Simulation summary

Compound; Case; Method; Zero-point energy EZP [eV]
gaseous BCl3(py)⁺; doublet, cation of: trichloro(pyridine)boron; ωB97X-D3(BJ); 2.750
gaseous ScCp⁻; doublet, anion of: (cyclopentadienyl)scandium; ωB97X-D3(BJ); 2.250